Simulation summary

PBEsol on r2SCAN+rVV10 geometries run on free-standing HfO2 slab (parent phase: polar orthorhombic Pca21, orientation: (100), cation layers: 7), polar axis ∥ c, adsorbate-free (remark: not checked against measurements) finished: surface formation energy (mean of both faces) = 1.63 J/m², ΔE vs. bulk monoclinic (P21/c) = 428.2 meV per cation, E(parent bulk) − E(monoclinic P21/c bulk) = 60.0 meV per cation, absolute value of the vacuum-level discontinuity across the film = 0.01 eV